First-principles data

| Formula | Symmetry | System | Functional | Remark | Result |
|---|---|---|---|---|---|
| baddeleyite-type HfO₂ | - | interstitial iron, charge 0, spin 1, about C1 symmetry, nucleus: O with 3 Hf at 2.06 to 2.18 Å, 2.52 Å from the atom with the most spin | PBEsol on HSE06 geometries | - | a_iso(¹⁷O) -12.9 MHz; anisotropic ¹⁷O hyperfine coupling constant b (A∥ = a + 2b) -3.02 MHz; ¹⁷O nuclear quadrupole coupling e²Qq/h 1.52 MHz; N↑ − N↓ in the atom's Voronoi cell 0.033 electrons |
| alpha-quartz SiO₂ | - | copper substitutional on silicon, charge -2, spin 1/2, about C2 symmetry, nucleus: O with 1 Si at 1.56 Å and 1 Cu at 1.92 Å, 1.92 Å from the atom with the most spin, mean of 2 alike | r²SCAN on HSE06 geometries | in a test radical the isotropic part was over 25% off the all-electron value | a_iso(¹⁷O) -30.3 MHz; anisotropic ¹⁷O hyperfine coupling constant b (A∥ = a + 2b) -8.90 MHz |
| wurtzite ZnO | #186 | copper substitutional on zinc paired with a fluorine substitutional on oxygen, charge +1, spin 1/2, about Cs symmetry, nucleus: O with 1 Cu at 1.90 Å and 3 Zn at 1.99 to 2.00 Å, 1.9 Å from the atom with the most spin | DD-PBE0 on HSE06 geometries | - | a_iso(¹⁷O) -40.5 MHz; anisotropic ¹⁷O hyperfine coupling constant b (A∥ = a + 2b) -18.1 MHz; ¹⁷O nuclear quadrupole coupling e²Qq/h -2.35 MHz; N↑ − N↓ in the atom's Voronoi cell 0.102 electrons |
| corundum (Al₂O₃) | - | carbon substitutional on oxygen, charge +3, spin 1/2, about C1 symmetry, nucleus: O with 4 Al at 1.84 to 1.97 Å, 2.61 Å from the atom with the most spin | HSE06 | - | a_iso(¹⁷O) -10.5 MHz; anisotropic ¹⁷O hyperfine coupling constant b (A∥ = a + 2b) -5.20 MHz; ¹⁷O nuclear quadrupole coupling e²Qq/h 2.23 MHz; EFG asymmetry parameter η 0.75; N↑ − N↓ in the atom's Voronoi cell 0.029 electrons; PAW-sphere s spin population of the atom 0.001 electrons |
| InGaZnO₄ | #10 | fluorine substitutional on oxygen paired with a lithium substitutional on zinc, Ga and Zn ordered in rows, charge +1, spin 1/2, on the O site with 3 In and 1 Zn at a mean 2.12 Å, about Cs symmetry, nucleus: O with 2 Ga at 1.91 to 2.09 Å and 2 Zn at 1.98 to 2.02 Å, 2.69 Å from the atom with the most spin, mean of 2 alike | HSE06 | - | a_iso(¹⁷O) -6.05 MHz; anisotropic ¹⁷O hyperfine coupling constant b (A∥ = a + 2b) -7.82 MHz; ¹⁷O nuclear quadrupole coupling e²Qq/h -2.27 MHz; EFG asymmetry parameter η 0.68; N↑ − N↓ in the atom's Voronoi cell 0.041 electrons; PAW-sphere s spin population of the atom 0.001 electrons |
| Si2N2O | Cmc21 | Al on Si's site, charge +1, spin 1, about C1 symmetry, nucleus: O with 2 Si at 1.60 to 1.64 Å, 2.65 Å from the atom with the most spin, mean of 2 alike | DD-PBE0 on HSE06 geometries | - | a_iso(¹⁷O) -6.07 MHz; anisotropic ¹⁷O hyperfine coupling constant b (A∥ = a + 2b) -2.44 MHz; ¹⁷O nuclear quadrupole coupling e²Qq/h -5.20 MHz; N↑ − N↓ in the atom's Voronoi cell 0.025 electrons |
| baddeleyite (ZrO₂) | - | lanthanum substitutional on zirconium, charge +2, spin 3/2, about C1 symmetry, nucleus: O with 3 Zr at 2.09 to 2.27 Å and 1 O at 2.31 Å, 5.33 Å from the atom with the most spin | HSE06 | a lower, rearranged state exists | a_iso(¹⁷O) -18.3 MHz; anisotropic ¹⁷O hyperfine coupling constant b (A∥ = a + 2b) -22.4 MHz; ¹⁷O nuclear quadrupole coupling e²Qq/h -7.01 MHz; EFG asymmetry parameter η 0.22; N↑ − N↓ in the atom's Voronoi cell 0.424 electrons; PAW-sphere s spin population of the atom 0.010 electrons |